DFT results

ordered InP0.75As0.25 (space group P3m1) by PBEsol+D3 → calculated band gap Eg 0.46 eV
La2Hf2O7 (lanthanum hafnate) (space group C2/m) by MACE-MPA-0+D3(BJ) (machine-learned potential) → Voigt–Reuss–Hill shear modulus 21.61 GPa, E_VRH 60.14 GPa, ν (Hill average) 0.391, longitudinal sound velocity vl (polycrystalline) 4.397 km/s, transverse sound velocity vt of the polycrystalline aggregate 1.858 km/s, θD from elastic constants 238.6 K
Al6CuRh (space group Cmmm) by hybrid DFT (HSE06) → density of states N(E) averaged over approximately EF ± 0.2 eV 0.324 states/eV per atom
Ag4CaP2 (space group Cmmm), at a pressure of 2.5 GPa by MACE-MPA-0 (machine-learned potential) (remark: without LO-TO splitting) → top zone-centre optical mode 385 1/cm
half-Heusler LiMgP (space group F-43m) by DFT (r2SCAN) → volumetric mass density 1.936 g/cm3, ⟨dNN⟩ 2.588 angstrom, lattice parameter along the a axis 5.977 angstrom, mean P-site bond distance (CN = 8) 2.588 angstrom; vs expt.: a = 6.02 Å (antifluorite type)
Fe2BiSbO8 (space group Immm), +0.8% uniaxial strain along [100] by hybrid DFT (HSE06) → calculated minimum direct band gap 2.191 eV, maximum atom-resolved spin moment 4.205 μ_B, energy difference ΔE with respect to the unstrained lattice 0.712 meV per atom, uniaxial stress σ (positive in tension) 2.464 GPa
IrRbSe2 (space group P-3m1) by DFT-PBEsol → volume per atom 23.9 Å³ per atom
PdCo8 (space group I4/mmm) by PET-OMat-S (machine-learned potential) → min. optical phonon freq. at Γ (imag. as negative) 132.9 1/cm